DFT results

- OH-terminated amorphous SiO$_{2}$ (4.1 OH nm⁻²), surface O atom (bonded to H and Si, and to Al of the adsorbate; 0.5 Å below the adsorbate-free surface's top heavy atom) beside the adsorbed product of the step O-H* + O-AlBr2* → (O)2AlBr* + HBr (earlier: AlBr3 monomer binds at O-H and loses Br as HBr), coverage 0.69 per nm²: HSE06 ΔSCF on r2SCAN+rVV10 geometries (remark: its lab check passed, but had no case like this; one small patch, and a learned potential made the glass; the surface is metastable, as it has a lower form; the product may have lower forms) O 1s BE (vs. E$_{vac}$ of the adsorbate-free surface, one-point calibration to experiment) 540.31 eV, XPS chemical shift of O 1s from the substrate component 2.14 eV
- hydroxylated w-ZnO(0001) with a bridging OH coverage of 5.6 nm⁻², surface O atom (bonded to Zn, and to Si of the adsorbate; accepting an H bond from O; 0.6 Å above the adsorbate-free surface's top heavy atom) beside reacted SiH3(NiPr2) (split into C6H16NSi (on O) and H (on Zn)), coverage 0.92 per nm²: HSE06 ΔSCF on r2SCAN+rVV10 geometries (remark: its lab check passed, but had no case like this; the slab has an unscreened polarization field; the slab's own field lowers the top's lines by roughly 0.2 eV against the substrate's; other products may be lower) O 1s BE (vs. E$_{vac}$ of the adsorbate-free surface, one-point calibration to experiment) 533.70 eV, XPS chemical shift of O 1s from the substrate component 0.59 eV
- hydroxylated monoclinic HfO$_{2}$ ($\bar{1}$11) facet with 2.3 terminal OH and 2.3 μ-OH groups per nm², surface O atom (bonded to H and Hf, and to Ta of the adsorbate; donating an H bond to O; 0.3 Å above the adsorbate-free surface's top heavy atom) beside intact adsorbed TaF5, coverage 0.76 per nm²: HSE06 ΔSCF on r2SCAN+rVV10 geometries (remark: its lab check passed, but had no case like this; partly dissociated, with a bond stretched by over 18%; a bond of the surface opens) O 1s BE (vs. E$_{vac}$ of the adsorbate-free surface, one-point calibration to experiment) 536.67 eV, XPS chemical shift of O 1s from the substrate component 1.47 eV